{"compound": "4H-carborundum", "system": "H_i–Ti_Si, 4H polytype, charge +1, on the Si site with 4 C at 1.88 to 1.89 Å, atom: C with 1 H at 1.08 Å and 3 Si at 1.87 Å, 1.1 Å from the defect", "method": "r²SCAN ΔSCF", "remark": "such values missed their lab check", "initial-state component of the carbon 1s XPS chemical shift, referenced to the same crystallographic site in the defect-free host [eV]": 0.69, "final-state contribution to the C 1s core-level shift relative to the same site in the perfect crystal [eV]": 0.14}
{"compound": "HfO2(-111) (monoclinic, hydroxylated, 2.3 terminal OH nm⁻² + 2.3 bridging OH nm⁻²)", "system": "C atom (in C5H5Co; bonded to H, 2 C and Co; one of 5 alike) of the adsorbed product of the step O-H* + CoCp2 → O-Co(C5H5)* + CpH, coverage = 0.76/nm2", "method": "r²SCAN ΔSCF on r²SCAN+rVV10 geometries", "remark": "not checked against measurements; the product may have lower forms; functionals disagree widely", "C 1s BE shift, initial-state part (reference: C bonded to 4 H in gas-phase CH4) [eV]": 1.23}
{"compound": "bare Ge(100), with buckled dimers (p(2×2))", "system": "C atom (bonded to H and 2 C; C-C 1.38 to 1.48 Å) of intact adsorbed Pt(MeCp)Me3, coverage 0.78 per nm²", "method": "r²SCAN ΔSCF on r²SCAN+rVV10 geometries", "remark": "not checked against measurements; partly dissociated, with a bond stretched by over 18%; at best metastable, as a reacted form is lower", "initial-state part of the C 1s shift (relative to C bonded to H, 2 C and Pt in gaseous Pt(MeCp)Me3, 1.41, 1.43 and 2.33 Å from its heavy neighbours) [eV]": 0.94}
{"compound": "pristine Cu2O (111) facet", "system": "C atom (in C5H8N2; bonded to 2 N, and to O of the surface) of reacted 1,3-dimethylimidazol-2-ylidene (turned into C5H8N2O (with O from the slab, with no bond to the surface)), coverage = 0.81/nm2", "method": "r²SCAN ΔSCF on r²SCAN+rVV10 geometries", "remark": "not checked against measurements; another termination may be more stable; the surface is metastable, as it has a lower form; includes a rearrangement of the slab; other products may be lower", "initial-state part of the C 1s shift (relative to C bonded to 2 N in gaseous IMe) [eV]": 4.92}
{"compound": "bare Ta(110) surface", "system": "C atom (in CH3Ga; bonded to 3 H and Ga) of reacted GaMe3 (split into CH3Ga (on Ta) and 2 × CH3 (on Ta)), coverage = 0.81/nm2", "method": "r²SCAN ΔSCF on r²SCAN+rVV10 geometries", "remark": "not checked against measurements; other products may be lower", "initial-state part of the C 1s shift (relative to C bonded to 3 H and Ga in gaseous GaMe3, after adding the adsorbate-free surface's work function) [eV]": 1.14}
{"compound": "NH2/NH-terminated β-Si3N4(0001) with 6.0 NH2 nm⁻² and 6.0 NH nm⁻²", "system": "C atom (in C5CrO5; bonded to O and Cr; one of 5 alike) of the adsorbed product of the step Cr(CO)6 → Cr(CO)5* + CO, coverage = 0.67/nm2", "method": "r²SCAN ΔSCF on r²SCAN+rVV10 geometries", "remark": "not checked against measurements; the product may have lower forms", "initial-state contribution to the C 1s XPS shift relative to C bonded to O and Cr in the isolated Cr(CO)6 molecule [eV]": -1.65}
{"compound": "pristine (0001) facet of α-phase Al2O3", "system": "C atom (bonded to H and 2 C; one of 3 alike) of intact adsorbed pyridine, coverage = 0.73/nm2", "method": "r²SCAN ΔSCF on r²SCAN+rVV10 geometries", "remark": "not checked against measurements", "initial-state part of the C 1s shift (relative to C bonded to H and 2 C in gaseous pyridine, a mean over 3 such atoms) [eV]": 1.42}
{"compound": "pristine NiAl (110) facet", "system": "C atom (bonded to 3 H and N; C-N 1.45 Å; one of 2 alike) of intact adsorbed Ti(NMe2)4, coverage = 1.08/nm2", "method": "r²SCAN ΔSCF on r²SCAN+rVV10 geometries", "remark": "not checked against measurements", "initial-state part of the C 1s shift (relative to C bonded to 3 H and N in gaseous Ti(NMe2)4, a mean over 8 such atoms, after adding the adsorbate-free surface's work function) [eV]": 1.88}
{"compound": "bare Co(0001) surface", "system": "C atom (bonded to 3 H and C) of intact adsorbed EtCOOH, coverage = 1.19/nm2", "method": "r²SCAN ΔSCF on r²SCAN+rVV10 geometries", "remark": "not checked against measurements", "initial-state part of the C 1s shift (relative to C bonded to 3 H and C in gaseous EtCOOH, after adding the adsorbate-free surface's work function) [eV]": 1.32}
{"compound": "bare Cu(111) surface", "system": "C atom (in a molecule with no bond to the surface; bonded to 2 H, N and C; one of 3 alike) of intact adsorbed NEt3, coverage = 1.14/nm2", "method": "r²SCAN ΔSCF on r²SCAN+rVV10 geometries", "remark": "not checked against measurements", "initial-state part of the C 1s shift (relative to C bonded to 2 H, N and C in gaseous NEt3, after adding the adsorbate-free surface's work function) [eV]": 1.51}
{"compound": "hydroxylated rutile SnO2(110) with terminal OH groups at 4.7 per nm² and bridging OH groups at 4.7 per nm²", "system": "C atom (in CHO2; bonded to H and 2 O) of the adsorbed product of the step OH* + HCOOH → O2CH* + H2O, coverage = 0.78/nm2", "method": "r²SCAN ΔSCF on r²SCAN+rVV10 geometries", "remark": "not checked against measurements; the product may have lower forms", "initial-state part of the C 1s BE shift, referenced to C bonded to H and 2 O in gaseous HCOOH [eV]": 0.13}
{"compound": "clean Si-Co-Si trilayer-terminated CoSi2(111)", "system": "C atom (in a molecule with no bond to the surface; bonded to 2 H, C and Ga; one of 3 alike) of intact adsorbed GaEt3, coverage = 0.91/nm2", "method": "r²SCAN ΔSCF on r²SCAN+rVV10 geometries", "remark": "not checked against measurements; at best metastable, as a reacted form is lower", "initial-state part of the C 1s shift (relative to C bonded to 2 H, C and Ga in gaseous GaEt3, after adding the adsorbate-free surface's work function) [eV]": 0.20}
{"compound": "hydroxylated α-cristobalite SiO2(101) (single silanols, 4.9 OH/nm²)", "system": "C atom (in C5CrO5; bonded to O and Cr; C-O 1.15 Å, C-Cr 1.83 Å) of the adsorbed product of the step Cr(CO)6 → Cr(CO)5* + CO, coverage = 0.61/nm2", "method": "r²SCAN ΔSCF on r²SCAN+rVV10 geometries", "remark": "not checked against measurements; the product may have lower forms", "initial-state contribution to the C 1s XPS shift relative to C bonded to O and Cr in the isolated Cr(CO)6 molecule [eV]": -0.95}
{"compound": "clean C54-TiSi2(001)", "system": "C atom (bonded to 3 H and C; one of 8 alike) of intact adsorbed Ta(NtBu)(NEt2)3, coverage = 0.64/nm2", "method": "r²SCAN ΔSCF on r²SCAN+rVV10 geometries", "remark": "not checked against measurements; the thin slab distorts; the surface is metastable, as it has a lower form; partly dissociated, with a bond stretched by over 18%; at best metastable, as a reacted form is lower; a bond of the surface opens", "initial-state part of the C 1s shift (relative to C bonded to 3 H and C in gaseous Ta(NtBu)(NEt2)3, a mean over 8 such atoms, after adding the adsorbate-free surface's work function) [eV]": 0.74}